| Compound | Symmetry | System | Theory | Remark | Result |
|---|---|---|---|---|---|
| B2 MnPd | Pm-3m | Bi substituting for Mn, 1 in 16 | DFT (PBEsol) | - | energy of substitution 0.35 eV |
| Pt4SSe5Te2 | P3m1 | As substituting for Se (site 1 of 5), 1 in 15 | r²SCAN+SOC | - | near-Fermi-level density of states (DOS, window half-width ≈ 0.4 eV) 0.261 states/eV per atom |
| Na4Ag2PSb | Amm2 | neutral Na-on-Ag antisite, 32-atom cell, from the pure elements | vdW-DF3-opt1 | doubtful: it includes the strain energy of another functional's geometry | defect formation enthalpy ΔH$_f$ 0.22 eV |
| Ba$_2$La$_2$CoTe$_2$O$_{12}$ | R$\bar{3}$ | - | hybrid DFT (HSE06) | - | bulk modulus 104 GPa |
| CrTi2ZrN4 | R3m | - | DFT (r2SCAN) | - | elastic stiffness coefficient c$_{13}$ 173.2 GPa; elastic stiffness coefficient c$_{33}$ 451.1 GPa; elastic stiffness coefficient c$_{44}$ 198.3 GPa; maximum site-projected spin moment 2.398 Bohr magnetons; Voigt-Reuss-Hill Poisson ratio ν$_{VRH}$ 0.230; polycrystalline P-wave velocity 9.096 km s⁻¹ |
| BiTe$_2$ | C2/m | 2D form, 1 layer | r²SCAN+D3(BJ) | - | conduction-band effective mass 0.20 m₀ |
| Ti$_4$Pt$_5$Zn | P4/mmm | - | hybrid DFT (HSE06) | doubtful: it includes the strain energy of another functional's geometry | E$_{form}$ -0.96 eV/atom |
| Ba2Pt2Al | R-3m | (10-10) surface, 6.3 Å film | DFT (r2SCAN) | - | workfunction 2.83 eV |
| GeS$_2$ | Fdd2 | (010) surface plane, 9.4 Å film | hybrid DFT (HSE06) | - | E$_{vac}$ − E$_{CBM}$ 4.38 eV |
| SnC$_5$Si$_2$ | I$\bar{4}$ | - | RPA@r²SCAN | - | E$_{form}$ 0.45 eV/atom |
| VGaO$_2$ | R$\bar{3}$m | - | rMS-RPBEl | - | calculated electronic band gap 0.00 eV |
| Nb$_3$IrPt$_2$ | P4/mmm | (110) surface plane, 6.0 Å film | vdW-DF-C09 | doubtful: it includes the strain energy of another functional's geometry | surface energy γ 3.11 J/m^2 |
| HfGe2 | Cmcm | (100) surface, 5.7 Å film | DFT (PBEsol) | - | near-Fermi-level density of states (DOS, window half-width ≈ 0.2 eV) 0.781 states/eV per atom |
| CaLaFe2O6 | R32 | neutral Fe vacancy, 40-atom cell | hybrid DFT (HSE06) | doubtful | near-Fermi-level density of states (DOS, window half-width ≈ 0.4 eV) 0.067 states/eV per atom; spin polarization near the Fermi level 100 % |
| Ni$_2$AgSi | P4/mmm | (110) surface plane, 9.7 Å film | hybrid DFT (HSE06) | - | near-Fermi-level density of states (DOS, window half-width ≈ 0.2 eV) 0.234 states/eV per atom |
| Mg$_2$RuCoSb$_2$ | C2/c | $\mathrm{Fe_{Co}}$, 1 in 4 | DFT (r2SCAN) | - | energy of substitution 0.34 eV |